[HISS] Ge4Te4SSe3 [#8]: computed band gap Eg = 0.00 eV
[HSE06] Sr2Al3Ge [R-3m] (remark: doubtful: it includes the strain energy of another functional's geometry): enthalpy of formation = -0.32 eV per atom
[LDA] Cd6S2Te3Se [P1], on the lattice of Hg6S2Te3Se: computed band gap Eg = 0.55 eV
[PET-OMAD-S+D3(BJ) (machine-learned potential)] HRhS2 [#31], biaxial ε∥ = -2%, (010) plane: E(ε) − E(0) = 6.159 meV atom⁻¹, average in-plane normal stress (+ tensile, − compressive) = -3.483 GPa
[HSE06] Na2Ga2Se3Te [#5], in the Ag2Ga2Se3Te lattice: computed band gap Eg = 2.99 eV
[PBEsol] NiPdAgIn [#47]: volume = 15.2 Å³/atom
[r2SCAN] Zr3ZnN [Pm-3m]: volume = 17.4 Å³/atom
[r2SCAN] La3Zn2Ga [#123]: lowest zone-center optical phonon frequency (negative if imaginary) = 59.95 1/cm
[PBEsol] Hf2IrCu [#225]: D(E) averaged from about 0.2 eV below to about 0.2 eV above EF = 0.679 states/eV per atom, Fermi-surface average of vF = 4.182 10⁵ m/s
[LDA] Al4SnSiSe2 [#82]: volume = 24.5 Å³/atom
[PBEsol] Zn3STe2 [#21] (remark: without LO-TO splitting): highest Γ-point phonon frequency = 258 1/cm
[LDA] Nb2Zn [I4/mcm]: D(E) averaged from about 0.2 eV below to about 0.2 eV above EF = 0.816 states/eV per atom
[HSE06] KNaBa2Br6 [R3], +0.75% biaxial strain in the (0001) plane: computed band gap Eg = 5.64 eV
[PBEsol] Sc2O [#186]: enthalpy of formation = -2.03 eV per atom
[LDA] YAu2Al [#225]: D(E) averaged from about 0.2 eV below to about 0.2 eV above EF = 0.412 states/eV per atom, Fermi-surface average of vF = 7.947 10⁵ m/s
[LDA] InAl2P2Sb [I-4m2]: elastic constant C13 = 52.89 GPa, elastic constant C33 = 103.7 GPa, elastic constant C44 = 48.20 GPa, Poisson's ratio (Hill) = 0.272, empirically estimated Vickers hardness = 5.701 GPa, isotropic aggregate VP = 5.468 km/s